nitronium nitrate (N2O5) (P63/mmc) | PBEsol+D3(BJ) | theoretical minimum direct energy gap 1.125 eV
Hf4SnS3Se7 (P3m1), +0.8% uniaxial strain parallel to [1-100] | HSE06+D3 | theoretical minimum direct energy gap 1.915 eV | total energy per atom referenced to zero strain 0.545 meV per atom | applied uniaxial stress (σ > 0 for tension) 0.934 GPa
Li4UO5 (I4/m), +0.75% biaxial strain in the (001) plane | HSE | theoretical minimum direct energy gap 4.206 eV | total energy per atom referenced to zero strain 0.476 meV per atom | mean in-plane stress σ∥ (positive = tensile) 1.058 GPa
Mg2AlTaO6 (R3) | HSE | theoretical minimum direct energy gap 6.357 eV | harmonic average of the effective mass of holes over crystal directions 1.681 m₀